Task: estimate the r2SCAN+rVV10 result for an otherwise bare amorphous InGaZnO₄ slab carrying 7.7 adsorbed HBr per nm² (simulation cell with a 1.16 nm² cross-section parallel to the surface) (remark: a rebuilt layer, which a real surface needn't reach; from a provisional projection; one patch of a glass that a learned potential made).
Answer: mean ICOHP of the intact back bonds to O before the modification (surface In bonded to 1 Br of the added atoms) -4.60 eV and mean ICOHP of the intact back bonds to O after the modification (surface In bonded to 1 Br of the added atoms) -4.67 eV

Task: estimate the r2SCAN+rVV10 result for the pristine monoclinic WO₃(001) slab after swapping 0.9 O atoms per nm² for 2 Br atoms each (simulation cell with a 1.08 nm² cross-section parallel to the surface) (remark: from a provisional projection).
Answer: mean ICOHP of the intact back bonds to O before the modification (surface W bonded to 1 Br of the added atoms) -6.62 eV and mean ICOHP of the intact back bonds to O after the modification (surface W bonded to 1 Br of the added atoms) -6.85 eV

Task: estimate the r2SCAN+rVV10 result for initially bare tetragonal SrTiO3(001), TiO2-ended, after adsorbing 14.9 HF per nm² (1.21 nm² cell) (remark: a rebuilt layer, which a real surface needn't reach; from a provisional projection).
Answer: mean ICOHP of the intact back bonds to O before the modification (surface Ti bonded to 2 F of the added atoms) -4.88 eV and mean ICOHP of the intact back bonds to O after the modification (surface Ti bonded to 2 F of the added atoms) -4.97 eV

Q: What does r2SCAN+rVV10 give for initially bare rutile GeO2(110), after adsorbing 8.4 HCl per nm² (1.07 nm² cell) (remark: from a provisional projection; sensitive to the slab's thickness)?
A: The mean ICOHP of the intact back bonds to O before the modification (surface Ge bonded to 1 Cl of the added atoms) is -6.25 eV and the mean ICOHP of the intact back bonds to O after the modification (surface Ge bonded to 1 Cl of the added atoms) is -5.36 eV.

Q: What does r2SCAN+rVV10 give for fluorinated anatase TiO₂(001) slab (F_term = 4.7 nm⁻²) + 1.6 HF nm⁻² (simulation cell with a 1.28 nm² cross-section parallel to the surface) (remark: a rebuilt layer, which a real surface needn't reach; from a provisional projection)?
A: The mean ICOHP of the intact back bonds to O before the modification (surface Ti bonded to 1 F of the added atoms) is -4.51 eV and the mean ICOHP of the intact back bonds to O after the modification (surface Ti bonded to 1 F of the added atoms) is -4.31 eV.

Q: What does r2SCAN+rVV10 give for a rearranged form of bare monoclinic ZrO2(001), after replacing 11.2 O per nm² by S (simulation cell with a 1.07 nm² cross-section parallel to the surface) (remark: a rebuilt layer, which a real surface needn't reach; from a provisional projection)?
A: The mean ICOHP of the intact back bonds to O before the modification (surface Zr bonded to 1 S of the added atoms) is -4.07 eV and the mean ICOHP of the intact back bonds to O after the modification (surface Zr bonded to 1 S of the added atoms) is -4.18 eV.